formula  symmetry  method  theoretical bandgap [eV]  measured
Ni3P  Pnma  DFT-PBEsol  0.00  Ni3P (I-4): band gap 0 eV (a metal, no gap)